Computed values

Ti3TaIn2C2 (space group P3m1) / HSE06 hybrid DFT / theoretical energy band gap: 0.00 eV
Y2STe2 (space group R3m) / r²SCAN+D3(BJ) / theoretical energy band gap: 1.65 eV
Li4CuNBr2(100) surface (space group Immm), 9.1 Å thick film / HSE06 hybrid DFT / theoretical energy band gap: 0.77 eV
CsAuClF2 (space group C2/m), (010) surface, 9.8 Å film / WC / theoretical energy band gap: 0.85 eV
ordered Mg0.4Zn0.6Se0.8Te0.2(11-20) surface (space group R3m), 4.1 Å thick film / HSE06 hybrid DFT / theoretical energy band gap: 3.42 eV
Mg3Au2Zn2 (space group Cmmm) / HSE06 hybrid DFT / theoretical energy band gap: 0.00 eV
VSnO4 (space group I4_1md) / HSE06 hybrid DFT / theoretical energy band gap: 2.59 eV
Y6PdBi2 (space group P-62m) / HSE06 hybrid DFT / theoretical energy band gap: 0.00 eV
Ti6AlPb (space group P-3m1) / r2SCAN meta-GGA / theoretical energy band gap: 0.00 eV
LaCeInGe2 (space group Cmmm) / HSE06 hybrid DFT / theoretical energy band gap: 0.00 eV
Sr2Ni3(100) surface (space group Immm), 6.3 Å thick film / HISS / theoretical energy band gap: 0.00 eV
Cs2NbI6 (space group Fm-3m) / r²SCAN+rVV10 / theoretical energy band gap: 0.00 eV
BaSr2Pb2Nb4O15 (space group P3m1) / AM05 / theoretical energy band gap: 2.79 eV
A-type Y2O3(10-11) surface, 11.1 Å thick film / HSE06 hybrid DFT / theoretical energy band gap: 1.25 eV; vs experiment: bulk Y2O3 (Ia-3): band gap = 5.6 eV (approximate value)
NbW2S3Te3 (space group Cm), 2D sheet, 1L nanosheet / HSE06 hybrid DFT / theoretical energy band gap: 0.00 eV
GdPdSb, (10-10) slab, approx. thickness 8 Å, Au instead of the outermost Pd / HSE06 hybrid DFT / theoretical energy band gap: 0.00 eV